Calculated properties

formula & space group & functional & valence-band spin splitting Δ$_v$ [meV] & spin-splitting parameter α of the valence band [eV Å] & spin splitting Δ$_{CB}$ [meV] & conduction-band spin-splitting constant α [eV Å] \\
\hline
NaICl$_4$ & C2/c & r²SCAN+SOC & 0.00 & 0.00 & 0.00 & 0.00 \\